DFT results

Formula	Space group	Functional	Result
PaI4Cl	I4/m, tetragonal	r2SCAN+rVV10	m_h (∥ ab) 4.0 m0; effective mass of holes in the c direction 3.3 m0
K2C6O4Br2·2H2O	P21/c	r2SCAN+rVV10	effective hole mass parallel to b 1.4 m0; m*_h,a 7.9 m0
K2PdSb2	Cmcm, orthorhombic	r2SCAN+rVV10	effective mass of holes in the c direction 0.67 m0; effective hole mass parallel to b 8.2 m0; m*_h,a 10 m0
HPOF2	Pbca, orthorhombic	r2SCAN+rVV10	effective hole mass parallel to b 8.0 m0; m*_h,a 11 m0
TaOBr2	C2/m	r2SCAN+rVV10	effective hole mass along a direction tilted 7° from the c axis 3.6 m0; hole effective mass at 7 degrees from the direction perpendicular to the bc plane 4.9 m0; effective hole mass parallel to b 30 m0
KAlVCl6	P-31c	r2SCAN+U+rVV10	m_h (∥ ab) 32 m0
CsP2AtO8	C2/m, monoclinic	r²SCAN	hole mass 17° off [10−1] 2.7 m0; hole mass 13° off [101] 4.5 m0; effective hole mass parallel to b 4.6 m0
C7H7N3O6	P-1	r2SCAN+rVV10	m* of holes at 4° from the a-axis 1.8 m0; m_h at 4° to the (001) plane normal 16 m0
natrochalcite-type RbCu2H3Se2O10	-	r²SCAN	effective hole mass parallel to b 3.0 m0; m* of holes at 4° from the a-axis 6.7 m0
FrPu2Cl7	Cmmm	r2SCAN+rVV10	effective hole mass parallel to b 31 m0
RbPbNbS4	P2_1/m, monoclinic	r2SCAN+rVV10	hole effective mass at 3 degrees from the direction perpendicular to the bc plane 0.95 m0; effective hole mass parallel to b 1.0 m0; effective hole mass along a direction tilted 3° from the c axis 2.3 m0
ordered RbLiTe0.5Se0.5	P4mm, tetragonal	r2SCAN+rVV10	m_h (∥ ab) 0.81 m0; effective mass of holes in the c direction 11 m0
BaGdCuTeSe2	Cmcm, orthorhombic	r2SCAN+rVV10	m*_h,a 0.27 m0; effective mass of holes in the c direction 0.98 m0; effective hole mass parallel to b 2.7 m0
Tl2TeOF4	Cmcm, orthorhombic	r2SCAN+rVV10	effective mass of holes in the c direction 0.85 m0; m*_h,a 1.6 m0; effective hole mass parallel to b 24 m0
ordered RbK0.5Li0.5Te	Ibam, orthorhombic	r2SCAN+rVV10	effective mass of holes in the c direction 1.1 m0; m*_h,a 18 m0; effective hole mass parallel to b 38 m0
SrMg2S3	P-3m1, trigonal	r²SCAN	m_h (∥ ab) 1.4 m0; effective mass of holes in the c direction 0.34 m0
C8H18BBr2NO2	P-1, triclinic	r2SCAN+rVV10	hole mass 10° off [011] 28 m0; hole effective mass at 12 degrees from the direction perpendicular to the bc plane 35 m0
TiP4O12	Pbcn, orthorhombic	r²SCAN	effective mass of holes in the c direction 44 m0
K3LaEr2Se6	C2/m, monoclinic	r2SCAN+rVV10	m*_h,a 0.59 m0; effective hole mass parallel to b 0.60 m0; effective hole mass along the ab-plane normal 3.2 m0
CsPdPS4	I4/mcm, tetragonal	r2SCAN+rVV10	m_h (∥ ab) 15 m0; effective mass of holes in the c direction 1.2 m0
Cs2PuBr4F2	C2/m, monoclinic	r2SCAN+rVV10	effective hole mass parallel to b 1.6 m0; m_h at 29° to the (001) plane normal 1.7 m0; hole mass 5° off [10−1] 3.3 m0
CsCuCl6	P-1, triclinic	r2SCAN+rVV10	hole effective mass at 6° from the b axis 2.1 m0; hole mass 14° off [10−1] 3.8 m0; hole effective mass at 23 degrees from the direction perpendicular to the bc plane 21 m0
SrB2O2(OH)4	C2/c, monoclinic	r²SCAN	effective mass of holes in the c direction 2.5 m0; effective hole mass parallel to b 4.2 m0; m*_h,a 14 m0
MnFe2Ti3(PO4)6	P1	r2SCAN+U	hole effective mass along [01−1] 45 m0